Computed values

Calculations on the reaction hexyne → C6H9* + H* (by C-H scission; hexyne = 3-hexyne) on bare W(110) (1.13 nm² cell) with RPBE//r2SCAN+rVV10 (remark: r2SCAN+rVV10 missed its lab check on barriers) yield an Ea from the adsorbed state of 0.54 eV and a saddle-point energy relative to the isolated reactants of -2.43 eV.
With r2SCAN-D4//PBE0-D3(BJ), we obtain for the gas-phase reaction In(NiPr2)3 → In(NHiPr)(NiPr2)2 + propene (remark: not checked against measurements) a ΔH_298K for the reaction of 55.9 kJ/mol.
With HSE06 on r2SCAN+rVV10 geometries, we obtain for an Y_Hf + V_O complex at the (100)-plane 180° domain wall in Pca2₁ orthorhombic HfO2 (with the tetragonal pattern kept and the polar layers in register, charge +1, defect at (0.5, 0, 0.5) and (0.25, -0.25, 0.75) of the non-polar parent's cell, 3-fold O site, one defect per 51 Å² of wall) (remark: not checked against measurements; the wall slides freely from some places; the fixed cell favours places midway through a step; uncorrected for its images' field, which can attract the wall) a defect–wall interaction energy, with attraction counted as positive of 0.450 eV.
Calculations on a cluster of 6 Cu atoms on the clean β-Si3N4(0001) surface (lowest form found, unreacted with the surface) with GGA-PBEsol (remark: the same calculation in r2SCAN+rVV10 missed its lab check; the program warned about an electronic state; the surface is metastable, as it has a lower form) yield an energy to remove one atom from the cluster as an isolated adatom of 0.11 eV.
With r2SCAN-D4//ωB97X-D3(BJ), we obtain for the gas-phase dissociative ionization e⁻ + 4-CF3C6H4NH2 → C7H4F3⁺ (SMILES FC(F)(F)c1cc[c]cc1) + NH2 + 2 e⁻ (parent molecule: 4-(trifluoromethyl)aniline) an Eth (thermochemical, 0 K) of 12.98 eV.
Calculations on the nitrogen-silicon pair (N_O–Si_In) in bixbyite In2O3 in Ia-3 (charge +3, spin 1/2, on the In site with 6 O at a mean 2.19 Å, about C1 symmetry, nucleus: In with 5 O at 2.09 to 2.31 Å, 3.56 Å from the atom with the most spin) with HSE06 hybrid DFT yield a net unpaired spin inside the atomic Voronoi polyhedron of -0.001 electrons, a spin-up minus spin-down s occupation in the atom's PAW sphere of -0.001 electrons and a p-orbital spin population in the atom's PAW sphere of -0.001 electrons.
Calculations on the etch step F2(g) → F (on 1 Mg and 1 O) + F (on 1 Mg) (F2 breaking its F-F bond) on bare (100)-oriented MgO substrate (1.41 nm² cell) with RPBE//r2SCAN+rVV10 (remark: not checked against measurements) yield an E(product) − E(separated reactants) of -1.12 eV.
Calculations on an O atom (bonded to 1 In, 1 Ga and 2 Zn at 1.88 to 2.18 Å) in glassy InGaZnO4 (defect-free, quenched sample 3) with r2SCAN meta-GGA (remark: such values missed their lab check; a learned potential made the glass) yield a ¹⁷O C_Q of -3.24 MHz and an EFG asymmetry parameter η of 0.75.
With r2SCAN+rVV10, we obtain for the reaction [C2H5O]* + Hf(NEtMe)4 → NEtMe* + [C2H5O]Hf(NEtMe)3 (Hf(NEtMe)4 = tetrakis(ethylmethylamido)hafnium) at a full inhibitor layer of ethanol (bound by EtOH → C2H5O* + ½ H2; 5.7 per nm²) on Ru (0001), bare (1.57 nm² cell) (remark: not checked against measurements) a reaction energy from the separated reactants to the adsorbed products of -0.74 eV.
With HSE06 hybrid DFT, we obtain for a vacancy of O in monoclinic HfO2 in P21/c (charge +1, spin 1/2, on the O site with 3 Hf at a mean 2.08 Å, about C1 symmetry, nucleus: O with 4 Hf at 2.11 to 2.31 Å, 4.41 Å from the atom with the most spin) a ¹⁷O HFC principal value Aii (lowest in magnitude) of -8.53 MHz, a principal component of A(¹⁷O) with the second-largest magnitude of -8.76 MHz, a ¹⁷O HFC principal value Aii (greatest in magnitude) of -21.6 MHz and a core-polarization contribution to the ¹⁷O isotropic hyperfine coupling constant of 2.74 MHz.
With PBEsol + Boltzmann transport, we obtain for Al-terminated θ-CuAl2(110) with 8.0 C atoms per nm², deposited at random and annealed (mean of 2 samples, cut with its top layer 1.35 Å above the next (Al) layer, termination variant 1, 163 Å² surface cell) (remark: the same calculation in r2SCAN missed its lab check on pure metals) a 1 − p, with p the Fuchs specularity parameter (0 for specular reflection) of 0.903, a thickness-normalized surface resistivity contribution, Δρ·t per surface, thick film, current-direction average of 11.28 μΩ cm nm, a thickness-normalized surface resistivity contribution, Δρ·t per surface, thick film, [001] current direction of 10.29 μΩ cm nm and a thickness-normalized surface resistivity contribution, Δρ·t per surface, thick film, [1-10] current direction of 12.27 μΩ cm nm.
Calculations on wurtzite-structure Al0.67Sc0.33N with 16.7% of its cation sites occupied by Ga ((0001) film at -1% biaxial strain, one quasi-random Al24Sc16Ga8N48 cell) with r2SCAN+rVV10 yield an average Born effective charge of N perpendicular to the c axis of -2.77 e and an average Born effective charge of N, ∥ c of -2.91 e.
Calculations on Ba-doped Pbcn HfO2 (3.12 cat.% Ba) with compensating O vacancies on 1.56% of O sites (clamped to the polar phase's (001) plane at 0% biaxial strain, in its own lowest orientation, one quasi-random Hf31BaO63 cell) with r2SCAN+rVV10 (remark: not checked against measurements) yield a calculated electronic band gap (counting any defect levels) of 4.54 eV.
With transition-state theory on rev-vdW-DF2//r2SCAN+rVV10, we obtain for the reaction [C5H4N]* + MoCl5 → Cl* + [C5H4N]MoCl4* at a full inhibitor layer of pyridine (bound by pyridine → C5H4N* + ½ H2; 4.5 per nm²) on bare (100) face of TiN (1.78 nm² cell, gas at 10 Pa) (remark: not checked against measurements; a structure isn't fully relaxed; each molecule is taken to wait as the bound ion; from a constrained structure, not a true saddle; its electronic state is in doubt; the adsorbed precursor is ionized, so this holds only at about one per cell; with estimated vibrations) a lg(k/s⁻¹) for the reaction starting from the adsorbed state, 400 °C of -18.3.
Calculations on the reaction O-H* + Si2Cl6 → O-Si(SiCl3)Cl2* + HCl (first ligand exchange; SiCl3 = trichlorosilyl) on hydroxylated α-Al2O3(0001) with 15.3 bridging OH/nm² (1.37 nm² cell) with r2SCAN+rVV10 (remark: a more strongly bound state lies off this path) yield a ZPE shift of the forward reaction barrier, from the adsorbed state of -0.03 eV.
Calculations on C on N's site next to a vacancy of N in wurtzite AlN in P63mc (charge +2, atom: C with 4 Al at 1.85 to 1.94 Å, part of the defect) with r2SCAN meta-GGA yield a C Bader charge q (ground state) of -2.87 e.